Simulation summary

At the GGA-PBEsol level, MnFePt2Ni8 (C2/m) shows a B0 of 226 GPa. According to GGA-PBEsol, ScYN2 (Pmm2) has a B0 of 187 GPa. According to HSE, IrPdCuGa (F-43m) has a B0 of 207 GPa. According to GGA-PBEsol, PtAlO4 (Cmmm) has a B0 of 230 GPa. At the r²SCAN level, ScInN2 (P-3m1) shows a B0 of 199 GPa. According to GGA-PBEsol, HfTa2CN2 (I4mm) has a B0 of 310 GPa. According to GGA-PBEsol, CsYTlInI6 (R3) has a B0 of 11 GPa. At the rVV10 level, BaS2O6 (R3) shows a B0 of 7 GPa.